Computed values

According to RPBE//rev-vdW-DF2, C2H5 on Cp-precovered Ir(111) (1.9 Cp/nm²) (simulation cell of 1.61 nm² in the surface plane) (remark: the same calculation in rev-vdW-DF2 missed its lab check on clean surfaces; the layer has a lower arrangement that the search missed) has a formation energy (against CH4(g) and H2(g)) of 1.68 eV.